| Formula | Symmetry | Case | Functional | Remark | Result | measured |
|---|---|---|---|---|---|---|
| orthorhombic BaMn2O4 | Pbcm, no. 57 | - | r²SCAN+U | - | net spin moment 0.00 μB per atom | - |
| tetragonal CaIn2N4Sn | I-42m, no. 121 | - | HSE06 | - | theoretical lowest direct bandgap 1.44 eV | - |
| hexagonal AlCuDy | P-62m, no. 189 | - | r2SCAN | 4f levels left out | theoretical VBM–CBM gap 0.00 eV | - |
| Mg6Ge2Si | Immm | - | r2SCAN | - | net spin moment 0.00 μB per atom | - |
| NaCaP | F-43m | (211) surface | r2SCAN | - | γ_surf 0.82 J m-2 | - |
| tetragonal rubidium hexabromotellurate (Rb2TeBr6) | I4/m, no. 87 | - | HSE06 | - | theoretical lowest direct bandgap 2.94 eV | - |
| triclinic Cr2F2Li3O8P2 | P-1, no. 2 | - | r²SCAN+U | - | formation energy -2.61 eV atom⁻¹ | - |
| V2MnGa | Immm | - | PBEsol+DMFT at 600 K with a fixed double counting, paramagnetic | - | DMFT-calculated electronic gap of the paramagnet 0.0 eV; DMFT mass enhancement 2.17; DMFT-calculated electronic heat capacity coefficient per f.u. 26.7 mJ/(mol K²); maximum instantaneous local moment along a single axis (DMFT) 2.38 Bohr magnetons; local magnetic moment at long times in dynamical mean-field theory 1.33 Bohr magnetons | - |
| rhombohedral sodium niobium oxide (NaNbO3) | R3c, no. 161 | - | HSE06, with r²SCAN's spin-orbit correction | - | theoretical band gap E_g in the photovoltaic cell 4.27 eV | NaNbO3 (Pbcm): band gap = 3.48 eV |
| hexagonal tricobalt nitride (Co3N) | P6322, no. 182 | (11-21) surface | r2SCAN | - | γ_surf 1.70 J m-2 | - |
| cubic FeMn2Si | F-43m, no. 216 | - | the RPA on formation and cohesion (on r²SCAN's orbitals) | from α-Mn | RPA-calculated E_form -0.241 eV atom⁻¹ | - |
| TiSb12O20 | I23 | (110) surface | r2SCAN | - | γ_surf 0.38 J m-2 | - |
| rhombohedral AsInTe3 | R3m, no. 160 | - | r²SCAN+rVV10 | - | formation energy -0.18 eV atom⁻¹ | - |
| Hf3Nb2Ga3 | P63/mcm | (21-31) surface | r2SCAN | - | γ_surf 2.31 J m-2 | - |
| PaCF | R-3m | - | r²SCAN, harmonic | - | lowest Γ-point optical phonon frequency (r2SCAN, negative if imaginary) 103 cm^-1; frequency of the top phonon branch at Γ at the r2SCAN level, ignoring LO-TO splitting 611 cm^-1; lowest cell-doubling phonon frequency (r2SCAN, negative if imaginary) 48 cm^-1; max. imag. phonon freq. (r2SCAN, listed as negative, 0 if none) 0 cm^-1; maximum phonon frequency (r2SCAN) 680 cm^-1; first moment of the normalized r2SCAN phonon density of states 302 cm^-1 | - |
| orthorhombic N2RaSi(0 1 0) slab | Cmce, no. 64 | - | r2SCAN | - | γ_surf 0.45 J m-2 | - |